Calculated properties

[DFT (r2SCAN)] BiAs2P7 (P2_1/c, monoclinic), (011) surface: valence band maximum below the vacuum level = 5.5 eV